Simulation summary

formula	case	theory	remark	result
gaseous [GaBr3]2	name: gallium tribromide dimer	PBE0-D3(BJ)//ωB97X-D3(BJ)	not checked against measurements	adiabatic ionization energy 9.37 eV; vertical electron affinity 1.17 eV; adiabatic electron affinity (the anion is rearranged) 2.51 eV; anion vertical detachment energy (the anion is rearranged) 4.67 eV
O-precovered Ru(0001) (0.25 ML, hcp sites, 2×2)	surface Ru atom (bonded to O and 9 Ru, and to Cl of the adsorbate; 1.1 Å below the adsorbate-free surface's top heavy atom; one of 3 alike) beside the adsorbed product of the step TiCl4 → TiCl3* + Cl*, at a coverage of 0.99/nm²	r2SCAN on r2SCAN+rVV10 geometries	the product may have lower forms	Bader charge of Ru (ground state) 0.36 e; Bader charge of Ru (with the core hole, counting its charge) 0.03 e; range of the initial-state Ru 3d5/2 shifts over the like atoms (highest less lowest) 0.26 eV
a-HfO$_{2}$ slab with 6.7 surface OH per nm²	bis(ethylcyclopentadienyl)ruthenium adsorbed on a full inhibitor layer of aniline (bound by aniline + OH* → C6H6N* + H2O; 4.2 per nm²), less one molecule per cell,, 1.19 nm² supercell	r2SCAN+rVV10	not checked against measurements; one patch of a glass that a learned potential made	molecular adsorption energy (negative if bound) -0.79 eV
a-In–Ga–Zn–O with cation ratio In:Ga:Zn = 3:1:1	O atom (bonded to 2 In and 1 Ga; 3.98 Å from the defect) at an O vacancy holding one H (charge -1; as H on metal; the missing O was bonded to 3 In and 1 Ga; nearest metals Ga at 1.4 Å, In at 2.0 Å, In at 2.5 Å, In at 3.6 Å and Ga at 3.9 Å)	r²SCAN	not checked against measurements; a learned potential made the glass; metals trap two of the electrons, and in HSE06 such forms are almost never as stable as charge +1; without the cell's charged background, about 0.2 eV higher per unit of positive charge; with the core hole its sign may differ	initial-state O 1s binding-energy shift (relative to its element's mean in the defect-free film) 0.43 eV; initial-state O 1s binding-energy shift (relative to the same atom without the defect) 0.15 eV